Simulation summary

| Formula | Case | Method | Remark | Result |
|---|---|---|---|---|
| amorphous InGaZnO4 | defect-free | LAK on r2SCAN geometries | such values missed their lab check, which had only other elements; a learned potential made the glass | mean ¹¹⁵In NQCC magnitude (C_Q, average of 8 quenched configurations) 198 MHz; ¹¹⁵In NMR quadrupolar coupling C_Q (mean absolute value, minimum over 8 melt-quench models) 183 MHz; mean absolute ¹¹⁵In quadrupolar coupling constant C_Q (maximum of 8 quenched samples) 226 MHz; scatter (1σ) of the mean size of the quadrupole coupling C_Q of ¹¹⁵In (over 8 quenched samples) 15 MHz |
| loss of OH from Co(OH)2 to give Co(OH) in the gas phase | - | PBE0-D3(BJ)//ωB97X-D3(BJ) | not checked against measurements | dissociation energy at 0 K 4.23 eV |